At the HSE06 level, a neutral native Au interstitial (Au(i)) in Au3Ag7In2 in #156 (48-atom cell) shows a mean density of states in a window of roughly ±0.4 eV centred on EF of 0.256 states/eV per atom.
According to SOGGA, Se substituting for S (site 2 of 4) in Mg3Zn3S4Te2 in P3m1 (1 in 12) (remark: doubtful) has a substitution energy of 0.13 eV.
According to SevenNet-l3i5 (machine-learned potential), Pd8CuAuIn6 in #139 has a volume per atom of 17.4 A^3/atom.
At the PBEsol level, Ti6In6P2N in #12 shows an E_form of -0.70 eV per atom.
In experiments on undoped SiC (2H, P63mc), the band gap is 3.3 eV. According to r²SCAN, Si-site Zn (Zn(Si)) in wurtzite SiC (1 in 18) has a calculated maximum bandgap in the neighbourhood of the Fermi energy of 2.443 eV and a calculated HOMO-LUMO energy gap ΔEHL of 0.000 eV.
At the PBEsol level, the neutral Al vacancy (V(Al)) in TiCu3Al2 in #194 (48-atom cell, from the pure elements) shows a defect formation energy of 1.59 eV.
According to optB88-vdW, a 2D slab of WReSe4 has a mean density of states in a window of roughly ±0.4 eV centred on EF of 0.375 states/eV per atom.
At the HSE06+D3 level, CuAsF5 in C2/c (remark: not the ground state) shows a maximum local spin moment of 0.836 μB.
According to HSE06, As substituting for S (next to 2 Mn and 1 Ta) in a sheet of TaMn2S6 (1 in 18) has a total magnetic moment per cell of 16.48 μB and a maximum local spin moment of 3.114 μB.
According to PET-OMat-S (machine-learned potential), Zn-site Cd (Cd(Zn)) in Sr2ZnS3 in #62 (1 in 8) has a substitution energy of 0.54 eV.
According to HSE06, the (001) surface plane of alpha-spodumene (LiAlSi2O6) (9.8 Å film) has a calculated lowest direct band-gap energy E_dir of 5.040 eV.
According to PBEsol, InGaAs2 in I-42d has a calculated HOMO-LUMO energy gap ΔEHL of 0.000 eV.
According to HISS, a sheet of Li2UBr6 in P-31c (1 layer) (remark: not the ground state) has a valence band maximum below the vacuum level of 8.64 eV.
According to r²SCAN, Mn-site Fe (Fe(Mn)) (site 2 of 2) in MnP4 in #9 (1 in 8) has a total magnetic moment per cell of 1 μB and a maximum local spin moment of 0.855 μB.
At the r2SCAN+D4 level, the (010) surface plane of Cd3HgS3Se in #8 (8.4 Å film) shows a conduction band minimum below the vacuum level of 4.29 eV.
At the r²SCAN level, Sr6AsPSb2 in #25 shows an electron effective mass m* of 0.50 m_e.